r²SCAN+rVV10 predicts that the reaction La-O + H2 → La-H + H-O of one molecule with one La-O bond in vitreous LaAlO₃ (at one 2.79 Å bond picked for a low transition state, with the attacked La bonded to 6 O, and the leaving O to 4 La at angles of 87°, 127° and 130° to the bond, at the transition state) (remark: a learned potential made the glass; the attacked bond doesn't fully break) has an imaginary frequency (rest of the glass fixed) of 437 cm⁻¹, a d(La–O) between the attacked and leaving atoms of 2.97 angstrom, a distance from the molecule-derived attacking H to the attacked La site of 2.70 angstrom, a H···H distance (attacking atom of the molecule to transferred atom) of 0.88 angstrom and a distance between the leaving-group oxygen and the transferring hydrogen of 1.43 angstrom.